Q: What does DFT-LDA give for InGeTe [R-3m]?
A: The volume per atom is 29.9 Å^3/atom.

Task: estimate the PET-OMAD-S (machine-learned potential) result for Li6YLuBi4 [#12].
Answer: volume per atom 21.9 Å^3/atom